Within HSE06, YMoO3 [Pnma] (remark: not the ground state) is found to have a calculated bandgap of 1.69 eV.
The (11-20) surface of Cs2AgAuTe2 [P-6m2] (4.7 Å film) was studied in r²SCAN, where its calculated bandgap equals 2.22 eV.
Within HSE06, the (001) surface of Co5Ga6 [Immm] (18.0 Å film) is found to have a calculated bandgap of 0.00 eV.
Within DD-r²SCANH, Rb2Li2ZnCdSe4 [C222, no. 21] is found to have a calculated bandgap of 3.39 eV.
Within PBEsol, delafossite LaCuO2 [R-3m] is found to have a calculated bandgap of 2.41 eV.
a TiCo(100) slab [Pnma, no. 62] (13.0 Å film) was studied in TASK, where its calculated bandgap equals 0.00 eV. Experiment gives bulk TiCo (Pm-3m) a band gap of 0 eV (a metal, no gap).
Within HSE06, Cs2RhF6 [P-3m1, no. 164] is found to have a calculated bandgap of 2.31 eV.
a MgSeO3(100) slab [Pnma, no. 62] (8.8 Å film) was studied in TASK, where its calculated bandgap equals 4.45 eV.
Na2PtI6 [R-3, no. 148] was studied in HLE17, where its calculated bandgap equals 0.98 eV.
a W5Mo(100) slab [C2/m, no. 12] (14.2 Å film) was studied in PBEsol, where its calculated bandgap equals 0.00 eV.
Pd2AuCu3 [P4/mmm] was studied in HSE12s, where its calculated bandgap equals 0.00 eV.
Cd4As7P [P1, no. 1] was studied in PBEsol, where its calculated bandgap equals 0.97 eV.
a L12 MnPd3(111) slab [Pm-3m, no. 221] (6.7 Å film) was studied in HSE06, where its calculated bandgap equals 0.00 eV.
Within optB88-vdW, the (010) surface of SrN [C2/m] (9.3 Å film) is found to have a calculated bandgap of 0.00 eV.
CdZnO2 [P1, no. 1] was studied in r²SCAN, where its calculated bandgap equals 0.38 eV.
Ag7Sn3 [C2/m, no. 12] was studied in r²SCAN, where its calculated bandgap equals 0.00 eV.